Calculated properties

* Ni8Sn (I4/mmm), +3% biaxial strain in the (001) plane: r2SCAN ε_zz (z normal to the (001) plane) -3.618 %
* Al₃P₂Sb (I4̄m2), -1% biaxial strain parallel to (001): r2SCAN ε_zz (z normal to the (001) plane) 0.976 %
* β-cristobalite-type GeO₂ (I4̄2d), +1% biaxial strain parallel to (001): r2SCAN ε_zz (z normal to the (001) plane) -0.870 %
* AlB₂N₃ (I4̄m2), -0.5% biaxial strain parallel to (001): r2SCAN ε_zz (z normal to the (001) plane) 0.274 %
* Co₂Ni₃Ag (P4/mmm), +1.5% biaxial strain parallel to (001): r2SCAN ε_zz (z normal to the (001) plane) -1.907 %
* BeMgCd2Te4 (P-42m), +1.6% biaxial strain in the (001) plane: r2SCAN ε_zz (z normal to the (001) plane) -2.042 %
* Al₃P₂As (I4̄m2), +1% biaxial strain parallel to (001): r2SCAN ε_zz (z normal to the (001) plane) -0.981 %
* HfPd₆Zn (P4/mmm), +1.5% biaxial strain parallel to (001): r2SCAN ε_zz (z normal to the (001) plane) -2.264 %
* Mg₄GeSe₅ (I4/m), +0.5% biaxial strain parallel to (001): r2SCAN ε_zz (z normal to the (001) plane) -0.244 %
* BiSbOS2 (P4/nmm), -1.5% biaxial strain in the (001) plane: r2SCAN+D3(BJ) ε_zz (z normal to the (001) plane) 1.104 %
* Y3Rh2Ag (P4/mmm), -1.5% biaxial strain in the (001) plane: PBEsol ε_zz (z normal to the (001) plane) 1.668 %
* Mg₃BN₃ (P4/mmm), -1.5% biaxial strain parallel to (001): HSE06 ε_zz (z normal to the (001) plane) 0.556 %
* W₂OF₈ (C2/m), +1.2% biaxial strain parallel to (001): r2SCAN+rVV10 ε_zz (z normal to the (001) plane) -0.261 %
* MgZr₃ (I4/mmm), -0.75% biaxial strain parallel to (001): r2SCAN ε_zz (z normal to the (001) plane) 0.626 %
* Cs₂SeI₄ (I4/mmm), +2.4% biaxial strain parallel to (001): r2SCAN ε_zz (z normal to the (001) plane) -1.969 %
* AgCuPS4 (I-4), -4.5% biaxial strain in the (001) plane: r2SCAN ε_zz (z normal to the (001) plane) 7.426 %
* ZnAlBO4 (I-4), -1.6% biaxial strain in the (001) plane: r2SCAN ε_zz (z normal to the (001) plane) 2.108 %
* K2TlTaSe4 (I-42m), -1.2% biaxial strain in the (001) plane: r2SCAN ε_zz (z normal to the (001) plane) 0.344 %
* BaHBrCl (Pm), -0.5% biaxial strain parallel to (001): r2SCAN (remark: doubtful: the cell may not be fully relaxed) ε_zz (z normal to the (001) plane) 0.602 %
* Zn₂SnSiAs₄ (I4̄2m), +0.8% biaxial strain parallel to (001): HSE06 ε_zz (z normal to the (001) plane) -0.757 %
* CaZrIr₂ (P4/mmm), -4.5% biaxial strain parallel to (001): r2SCAN ε_zz (z normal to the (001) plane) 4.338 %
* LaNiO₂ (P4/mmm), -0.8% biaxial strain parallel to (001): PBEsol ε_zz (z normal to the (001) plane) 0.557 %
* TiCo₂Pt (P4/mmm), -2.25% biaxial strain parallel to (001): r2SCAN (remark: doubtful) ε_zz (z normal to the (001) plane) 2.545 %
* α-ZnP₂, +2% biaxial strain parallel to (001): r2SCAN ε_zz (z normal to the (001) plane) -1.431 %
* SrNiRuGe₂ (I4̄m2), -1.5% biaxial strain parallel to (001): r2SCAN ε_zz (z normal to the (001) plane) 2.170 %
* CsKRb2Li4Te4 (I4mm), +0.75% biaxial strain in the (001) plane: r2SCAN ε_zz (z normal to the (001) plane) -0.679 %
* SnGeSi4 (I-4m2), -0.75% biaxial strain in the (001) plane: r2SCAN ε_zz (z normal to the (001) plane) 0.560 %
* Rb₂VF₄ (I4/mmm), -0.5% biaxial strain parallel to (001): HSE06 ε_zz (z normal to the (001) plane) 0.294 %
* Ni₂Cu₂Al (I4/mmm), -2% biaxial strain parallel to (001): r2SCAN ε_zz (z normal to the (001) plane) 3.946 %
* Ta₂Se (P4/nmm), +1% biaxial strain parallel to (001): r2SCAN+D3(BJ) ε_zz (z normal to the (001) plane) -0.733 %
* LiAgGa₂S₄ (I4̄2m), -1.2% biaxial strain parallel to (001): HSE06 ε_zz (z normal to the (001) plane) 1.253 %
* TaN (I41md), +2.4% biaxial strain in the (001) plane: r2SCAN ε_zz (z normal to the (001) plane) -1.042 %